Calculations on Ti4TaCrC4 in P3m1, trigonal with HSE06 (remark: doubtful) yield an enthalpy of formation of -0.63 eV atom⁻¹.
Calculations on Be2Mg3Se2Te3 in R3m, rhombohedral ((0001)-plane biaxial strain: +2%) with PET-OMat-S (machine-learned potential) yield a volume of 27.6 A^3/atom.